Computed values

HISS run on N vacancy plus O close to the interface between Si₃N₄ and a polar face of Al₀.₂₅Ga₀.₇₅N, site in Al₀.₂₅Ga₀.₇₅N, distance to interface 1 = 3.9 Å, Al₀.₂₅Ga₀.₇₅N(0001) metal face next to Si₃N₄ (remark: one site in one model; shallow levels aren't counted) finished: energetically favoured charge state with E_F at the top of the Al₀.₂₅Ga₀.₇₅N valence band = 1 e, q(E_F = E_CBM), Al₀.₂₅Ga₀.₇₅N = -1 e